Simulation summary

## W(110)-(2×1) with 0.5 ML of O in threefold hollow sites, surface W atom (bonded to H, O and 10 W; 1.2 Å below the adsorbate-free surface's top heavy atom) beside the adsorbed product of the step H2S → SH* + H* (H2S dissociates at a bond to H), adsorbed at an areal density of 0.88/nm²
r²SCAN ΔSCF on r²SCAN+rVV10 geometries results
remark: its lab check passed, but had no case like this; the product may have lower forms
W 4f7/2 BE (vs. EF, one-point calibration to experiment): 31.57 eV
W 4f7/2 CLS relative to the substrate component: 0.18 eV
W 4f7/2 core-level shift excluding final-state screening, relative to the same line of the substrate: 0.27 eV
W 4f7/2 core-level shift from the substrate line (final-state part only): -0.09 eV